Crystal; Space group; Case; Method; Result
ReMnB4; P-6m2; -; PBE; formation energy -0.4 eV per atom
LiLaTi₂O₆; Cmmm, #65; -; r2SCAN; maximum phonon frequency ω_max at the Gamma point (no NAC) 845 cm-1
ReCuAl; P4/nmm, #129; -; r2SCAN+rVV10; formation energy -0.3 eV per atom
Mg6Pd; I4/mmm; wavelength: 532, thickness: 10; PBE; "minimum plasma frequency over polarization directions 7.01 eV; optical reflectivity at a wavelength of 532 nm 89 %; localized surface plasmon resonance quality factor −ε1/ε2 at 532 nm 3.77; lightness index L* 96; a* value 0.00; b* component in CIE L*a*b* color space 2"
TcAl2; I4/mmm; -; r2SCAN; formation energy -0.5 eV per atom
RbAuBr₃; C2/m, #12; -; r2SCAN+rVV10; "mass density 5.35 g/cm3; energy above the lowest-energy combination of other phases -6 meV per atom; cohesive energy 2.78 eV per atom"
BaSr(TeO₃)₂; P1, #1; no spin; r2SCAN; formation energy -2.0 eV per atom
TaNbRe₂; Fm3̄m, #225; -; r2SCAN; ρ(300 K) for 8 nm × 8 nm wire from r2SCAN 23.6 uOhm cm
ScTiTaO₆; C2/m, #12; -; HSE06; "computed direct band gap 4.10 eV; bandgap calculated with spin–orbit coupling (SOC) 3.98 eV"
Ca₂TiO₄; Pnma, #62; -; r2SCAN; V/N 15 Å3/atom
TaO(PO₄); Pnma, #62; -; r2SCAN; computed Kane parameter Ep for the transition across the lowest direct bandgap 0.00 eV
AcGaGeO5; Pbam; -; r2SCAN; "electron density-of-states effective mass 0.31 mₑ; effective electron mass mn* in the direction of lowest mass 0.30 mₑ; maximum directional electron effective mass 0.33 mₑ; interband spacing to the next-higher band at the electron band edge 2.26 eV; hole DOS mass 1.76 mₑ; hole effective mass in the lightest direction 0.98 mₑ"
CaSnSe₂; I4₁/amd, #141; -; r2SCAN+rVV10; "mass density 4.96 g/cm3; cohesive energy 4.14 eV per atom"
NaBi2InO6; R3; temperature: 300; Boltzmann equation in PET-MAD, on a structure that the potential relaxed and DFT didn't; "average lattice thermal conductivity at 300 K from the Boltzmann transport equation with a machine-learned potential 3.11 W/(m K); MLIP-BTE lattice thermal conductivity κL in the best-conducting direction at 300 K 3.30 W/(m K); Boltzmann-transport lattice thermal conductivity κl along the poorest-conducting direction at 300 K from a machine-learned force field 2.72 W/(m K); anisotropy factor κ_lat(max)/κ_lat(min) at T = 300 K from the BTE with MLIP force constants 1.21; average isotopically pure lattice thermal conductivity at 300 K (BTE, machine-learning potential) 3.11 W/(m K); mean relative phonon linewidth at 300 K (BTE, machine-learning potential) 3.6 %"
Ba(N3)2; C2/m; -; HSE06; computed band gap 4.7 eV
Ba₄PtGa₂; R3̄m, #166; -; r2SCAN; net magnetization 0.0 μB per atom
Li₄HfTe₂I₄; P2/m, #10; -; HSE06; computed band gap 1.5 eV
Nd₈Ti₈O₁₉Se₉; Pmmm, #47; -; a learned potential, harmonic, on a structure that the potential relaxed and DFT didn't; "minimum optical mode frequency at Γ from a machine-learning force field (MLFF, imaginary modes negative) -77 cm-1; highest zone-centre mode wavenumber from an ML force field neglecting LO/TO splitting 888 cm-1; MLIP-predicted frequency of the softest cell-doubling mode (negative for an unstable mode) -77 cm-1; largest imaginary phonon frequency from a machine-learning potential (given as negative, 0 if none) -77 cm-1; upper limit of the phonon spectrum predicted by an ML potential 902 cm-1"
CaCu₂Al₃; P6/mmm, #191; -; r2SCAN; "solar-weighted absorptance of a planar surface 36 %; localized surface plasmon resonance quality factor −ε1/ε2 at 800 nm 0.04; optical reflectivity at a wavelength of 800 nm 62 %; visible light transmittance of a film 10 nm thick 19 %; difference in reflectivity between polarization directions at a wavelength of 800 nm 11 points; principal plasma energy ratio ħω_p,mid/ħω_p,max 1"
RbKPdTe₂; Imm2, #44; -; HSE06; computed direct band gap 1.77 eV
LiMgHg₂; P4/mmm, #123; -; phonons alone in r2SCAN, at 300 K; electron mean free path λ at 300 K (r2SCAN) 11.3 nm
NaAu; Cmcm, #63; -; r2SCAN; "mass density 7.94 g/cm3; energy above the lowest-energy combination of other phases 77 meV per atom; cohesive energy 2.52 eV per atom; total DOS at the Fermi energy 0.19 per eV per atom"
Li₂PdP; P6₃/mmc, #194; -; r2SCAN; formation energy -0.7 eV per atom
Cs₂LiBiO₄; P2₁/m, #11; -; r2SCAN; computed direct band gap 2.40 eV
SrZnO₂; P4/mmm, #123; -; r2SCAN; net magnetization 0.0 μB per atom
Sc₂IrH₂; I4/mmm, #139; -; r2SCAN; phonon-limited resistivity at 300 K along the most conductive direction (r2SCAN) 9.88 uOhm cm
Y₂PdAg; Fm3̄m, #225; -; PBEsol; V/N 22 Å3/atom
CsPtBr₃; C2/m, #12; -; HSE06; computed band gap 2.9 eV
SrPtSb-type BaPtAs; -; -; r2SCAN; formation energy of the most stable exchange antisite pair 1.03 eV
TeCl₆; R3̄, #148; -; rev-vdW-DF2; V/N 27 Å3/atom
Fe₂InO₄; C2/m, #12; -; r2SCAN; computed direct band gap 0.38 eV
VSeS₃; P1̄, #2; -; r2SCAN+rVV10; "maximum magnetic moment on an individual atom 1.04 μB; saturation magnetic polarisation Js 0.00 T; energy gain of the FM state over the most stable alternative spin configuration -108 meV per magnetic atom"